{"formula": "HNMe2 adsorbed on hydroxylated tetragonal SrTiO3(001), SrO-ended, with 3.3 OH that bridge two Sr and 3.3 lattice OH per nm²", "case": "coverage 0.83 per nm², intact", "xc": "r²SCAN+rVV10", "remark": "the real surface's reconstruction is left out; the surface is metastable, as it has a lower form", "deformation energy of the substrate [eV]": 0.13, "molecular deformation energy on adsorption [eV]": 0.01, "interaction energy (E_int) of the distorted fragments, adsorbate and surface [eV]": -1.04, "non-local van der Waals contribution to the adsorption energy [eV]": -0.28}
{"formula": "SiMe3(NHSiMe3) adsorbed on bare GaN(10-10)", "case": "coverage 0.55 × 10¹⁴ cm⁻², molecular state", "xc": "r²SCAN+rVV10", "remark": "at best metastable, as a reacted form is lower in r2SCAN+rVV10", "deformation energy of the substrate [eV]": 0.35, "molecular deformation energy on adsorption [eV]": 0.73, "interaction energy (E_int) of the distorted fragments, adsorbate and surface [eV]": -2.73, "non-local van der Waals contribution to the adsorption energy [eV]": -0.72}
{"formula": "atomic N adsorbed on bare β-Si3N4(10-10)", "case": "coverage 0.76 per nm²", "xc": "r²SCAN+rVV10", "remark": "a bond of the surface opens", "deformation energy of the substrate [eV]": 2.10, "interaction energy (E_int) of the distorted fragments, adsorbate and surface [eV]": -6.30, "non-local van der Waals contribution to the adsorption energy [eV]": -0.04, "ΔE_ZPE on adsorption [eV]": 0.10, "top harmonic vibrational wavenumber of the adsorbate [1/cm]": 790}
{"formula": "Zr(NEtMe)4 adsorbed on α-cristobalite SiO2(101) with 4.9 F per nm²", "case": "coverage 0.61 × 10¹⁴ cm⁻², molecular state", "xc": "r²SCAN+rVV10", "deformation energy of the substrate [eV]": 0.01, "molecular deformation energy on adsorption [eV]": 0.06, "interaction energy (E_int) of the distorted fragments, adsorbate and surface [eV]": -0.78, "non-local van der Waals contribution to the adsorption energy [eV]": -0.58}
{"formula": "ZrCp(NMe2)3 adsorbed on Ge(100)-(2×1), with one OH and one H on each dimer, and every OH on the same side of the row", "case": "coverage 0.78 × 10¹⁴ cm⁻², molecular state", "xc": "r²SCAN+rVV10", "remark": "at best metastable, as a reacted form is lower in r2SCAN+rVV10", "deformation energy of the substrate [eV]": 2.02, "molecular deformation energy on adsorption [eV]": 1.46, "interaction energy (E_int) of the distorted fragments, adsorbate and surface [eV]": -4.60, "non-local van der Waals contribution to the adsorption energy [eV]": -0.80}
{"formula": "ZnEt2 adsorbed on AlN(0001), with three F for every four top Al atoms", "case": "coverage 1.00 per nm², intact", "xc": "r²SCAN+rVV10", "remark": "the slab has an unscreened polarization field; at best metastable, as a reacted form is lower in r2SCAN+rVV10; a bond of the surface opens", "deformation energy of the substrate [eV]": 1.83, "molecular deformation energy on adsorption [eV]": 1.43, "interaction energy (E_int) of the distorted fragments, adsorbate and surface [eV]": -5.81, "non-local van der Waals contribution to the adsorption energy [eV]": -0.59}
{"formula": "SiH(NMe2)3 adsorbed on a free monolayer of WSe2", "case": "coverage 0.66 × 10¹⁴ cm⁻², molecular state", "xc": "r²SCAN+rVV10", "deformation energy of the substrate [eV]": 0.00, "molecular deformation energy on adsorption [eV]": 0.02, "interaction energy (E_int) of the distorted fragments, adsorbate and surface [eV]": -0.62, "non-local van der Waals contribution to the adsorption energy [eV]": -0.50}
{"formula": "Pt(MeCp)Me3 adsorbed on amorphous HfO2 with 6.7 F per nm²", "case": "coverage 0.84 × 10¹⁴ cm⁻², molecular state", "xc": "r²SCAN+rVV10", "remark": "one small patch, and a learned potential made the glass; the surface is metastable, as it has a lower form", "deformation energy of the substrate [eV]": 0.11, "molecular deformation energy on adsorption [eV]": 0.06, "interaction energy (E_int) of the distorted fragments, adsorbate and surface [eV]": -1.35, "non-local van der Waals contribution to the adsorption energy [eV]": -0.67}
{"formula": "EtSH adsorbed on Si(111), with one F on each top Si atom", "case": "coverage 0.87 × 10¹⁴ cm⁻², molecular state", "xc": "r²SCAN+rVV10", "remark": "an idealized termination", "deformation energy of the substrate [eV]": 0.18, "molecular deformation energy on adsorption [eV]": 0.02, "interaction energy (E_int) of the distorted fragments, adsorbate and surface [eV]": -0.53, "non-local van der Waals contribution to the adsorption energy [eV]": -0.24}
{"formula": "GaMe3 adsorbed on bare GaP(110)", "case": "coverage 0.80 per nm², intact", "xc": "r²SCAN+rVV10", "remark": "at best metastable, as a reacted form is lower in r2SCAN+rVV10", "deformation energy of the substrate [eV]": 0.17, "molecular deformation energy on adsorption [eV]": 0.44, "interaction energy (E_int) of the distorted fragments, adsorbate and surface [eV]": -1.73, "non-local van der Waals contribution to the adsorption energy [eV]": -0.38}
{"formula": "MeOH adsorbed on fluorinated MgO(111), with 13.1 bridging F per nm²", "case": "coverage 1.09 per nm², intact", "xc": "r²SCAN+rVV10", "deformation energy of the substrate [eV]": 0.03, "molecular deformation energy on adsorption [eV]": 0.00, "interaction energy (E_int) of the distorted fragments, adsorbate and surface [eV]": -0.25, "non-local van der Waals contribution to the adsorption energy [eV]": -0.13, "ΔE_ZPE on adsorption [eV]": 0.03, "top harmonic vibrational wavenumber of the adsorbate [1/cm]": 3818}
{"formula": "SiMe3Cl adsorbed on fluorinated hexagonal La2O3(0001), with 15.0 F per nm²", "case": "coverage 0.83 × 10¹⁴ cm⁻², molecular state", "xc": "r²SCAN+rVV10", "remark": "one of several forms of this termination; the surface is metastable, as it has a lower form", "deformation energy of the substrate [eV]": 0.06, "molecular deformation energy on adsorption [eV]": 0.05, "interaction energy (E_int) of the distorted fragments, adsorbate and surface [eV]": -0.80, "non-local van der Waals contribution to the adsorption energy [eV]": -0.30}
{"formula": "hexafluoroacetylacetone (enol) adsorbed on bare Pd(111)", "case": "coverage 0.95 per nm², intact", "xc": "r²SCAN+rVV10", "deformation energy of the substrate [eV]": 0.13, "molecular deformation energy on adsorption [eV]": 1.40, "interaction energy (E_int) of the distorted fragments, adsorbate and surface [eV]": -3.36, "non-local van der Waals contribution to the adsorption energy [eV]": -0.85}
{"formula": "H2 on the bare aluminum (111) surface", "case": "coverage 0.91 × 10¹⁴ cm⁻², molecular state", "xc": "r²SCAN+rVV10", "deformation energy of the substrate [eV]": 0.00, "molecular deformation energy on adsorption [eV]": 0.00, "interaction energy (E_int) of the distorted fragments, adsorbate and surface [eV]": -0.03, "non-local van der Waals contribution to the adsorption energy [eV]": -0.02, "ΔE_ZPE on adsorption [eV]": 0.02, "top harmonic vibrational wavenumber of the adsorbate [1/cm]": 4386}
{"formula": "C2H4/β-Ga2O3(010) (clean surface)", "case": "coverage 0.73 × 10¹⁴ cm⁻², molecular state", "xc": "r²SCAN+rVV10", "remark": "the surface is metastable, as it has a lower form; a bond of the surface opens", "deformation energy of the substrate [eV]": 2.06, "molecular deformation energy on adsorption [eV]": 3.97, "interaction energy (E_int) of the distorted fragments, adsorbate and surface [eV]": -7.96, "non-local van der Waals contribution to the adsorption energy [eV]": -0.15, "ΔE_ZPE on adsorption [eV]": 0.15, "top harmonic vibrational wavenumber of the adsorbate [1/cm]": 3123}